crystal; space group; functional; mean Bader effective charge Q_B of Pd [e]; mean Bader effective charge Q_B of Ti [e]; mean Bader effective charge Q_B of Te [e]
PdTiTe2; P21/c; r2SCAN+rVV10; -0.58; 1.49; -0.45